Calculated properties

fluorite calcium fluoride, -3% biaxial strain in the (001) plane, other dimensions held by r²SCAN (remark: doubtful: it includes the strain energy of another functional's geometry) -> elastic strain energy 19.79 meV/atom
tetragonal gallium vanadate [No. 119] by GGA-PBE (remark: without LO-TO splitting) -> highest phonon wavenumber at q = 0 (without LO–TO splitting) 678 cm⁻¹
tetragonal HfGe3O8 [No. 111] by r²SCAN -> volume 10.1 Å³ per atom
monoclinic MgCd3Zn2O6 [No. 8], +1.6% biaxial strain in the (001) plane by SevenNet-l3i5 (machine-learned potential) -> volume 14.6 Å³ per atom
trigonal WTa2 [No. 164] by PET-OMat-S (machine-learned potential) -> lowest ω_opt(Γ) (< 0 if imaginary) 110.8 cm⁻¹
HfTeSe2, 2D form by r²SCAN (remark: doubtful) -> work function 5.10 eV
tetragonal Al3NAs2 [No. 119] by GGA-PBE -> computed Eg^dir 0.171 eV
trigonal ZnCd5Te6 [No. 157] by HSEsol -> computed band gap 1.43 eV
tetragonal KMnSb [No. 129] by HSE06 -> magnetic moment 0.00 μ_B/atom
orthorhombic In2Ga2SeTe3 [No. 42], +3% biaxial strain in the (100) plane, other dimensions held by RPBE -> computed band gap 0.73 eV
tungsten disulfide, 2D form, on the lattice of WSe2 by GGA-PBE -> IP 5.49 eV
Cu2O [R-3m], -1.2% uniaxial strain along [1-100] by GGA-PBEsol -> elastic strain energy -0.021 meV/atom, uniaxial stress (tension positive) 0.029 GPa
BeTeO4 [I-4] by r²SCAN -> mass per unit volume 3.746 g/cm³, average nearest-neighbor distance 1.655 Å, cell length a 4.911 Å, c 7.373 Å, Te-site bond length averaged over the 4 nearest neighbours 1.816 Å
WMo [Cmmm], -1% biaxial strain in the (010) plane by r²SCAN -> electronic density of states near the Fermi level (within about 0.2 eV) 0.471 states/eV per atom, average Fermi velocity 8.073 10⁵ m/s, elastic strain energy 5.011 meV/atom, average in-plane stress (tensile positive) -5.260 GPa
trigonal PbSiAs2 [No. 156] by GGA-PBEsol -> electronic density of states near the Fermi level (within about 0.2 eV) 0.343 states/eV per atom, average Fermi velocity 6.414 10⁵ m/s
tetragonal Pt4AgCuIn2 [No. 123] by LDA -> volume 15.4 Å³ per atom
1T-hafnium diselenide [No. 164] by PET-OMAD-S+D3(BJ) (machine-learned potential) -> volume 22.5 Å³ per atom
orthorhombic Sr2WO5 [No. 62] by PET-OMat-S (machine-learned potential) -> volume 14.4 Å³ per atom
α-beryllium chloride, +1.2% biaxial strain in the (001) plane by HSE03 -> computed Eg^dir 7.947 eV
rhombohedral AgNiPBr [No. 160] by r²SCAN -> electronic density of states near the Fermi level (within about 0.2 eV) 0.635 states/eV per atom, average Fermi velocity 2.618 10⁵ m/s
trigonal lanthanum silver oxysulfide [No. 156], -0.8% biaxial strain in the (0001) plane by PET-OMat-S (machine-learned potential) (remark: without LO-TO splitting) -> highest phonon wavenumber at q = 0 (without LO–TO splitting) 274 cm⁻¹
TbCuIn [P-62m], -2.25% biaxial strain in the (0001) plane, other dimensions held by GGA-PBEsol -> magnetic moment 2.04 μ_B/atom
orthorhombic SnSi2O6 [No. 21], on the lattice of GeSi2O6 by GGA-PBEsol -> CBM effective mass 0.63 m_0
rhombohedral BaNb2Bi2O11 [No. 166] by PET-OMat-S+D3(BJ) (machine-learned potential) -> volume 17.9 Å³ per atom
Al2CS [R3m], -1% uniaxial strain along [11-20] by LDA -> volume 14.9 Å³ per atom
rhombohedral K4ZnP2 [No. 166], +1% biaxial strain in the (0001) plane by GGA-PBEsol -> lowest ω_opt(Γ) (< 0 if imaginary) 50.59 cm⁻¹
tetragonal zinc indium telluride [No. 82], -0.5% biaxial strain in the (001) plane by LDA -> cell length a 6.010 Å, c 12.24 Å, mass per unit volume 6.053 g/cm³, average nearest-neighbor distance 2.668 Å, shortest Zn–neighbor distance in the first coordination shell 2.620 Å, longest Zn–neighbour distance in the first coordination sphere 2.620 Å; vs expt.: unstrained ZnIn2Te4 (defect chalcopyrite, I-4): a = 6.122, c = 12.24 Å (298 K), density 5.83 g/cm³
InGaSeTe [P-6m2], +1% biaxial strain in the (0001) plane by PET-OMat-S+D3(BJ) (machine-learned potential) -> lowest ω_opt(Γ) (< 0 if imaginary) 17.75 cm⁻¹
monoclinic Pb4S2SeTe [No. 6], +2.25% biaxial strain in the (100) plane by LDA -> elastic strain energy 5.913 meV/atom, average in-plane stress (tensile positive) 1.449 GPa
anatase titanium dioxide, at 9 GPa by HSE03 -> computed Eg^dir 3.776 eV; vs expt.: TiO2 (anatase, I41/amd) at ambient pressure: smallest direct gap 3.5 eV
OsPAs [Pmn21] by GGA-PBE -> E_f -0.37 eV atom⁻¹
rhombohedral Pr2TiAlO6 [No. 148] by GGA-PBE -> volume 11.5 Å³ per atom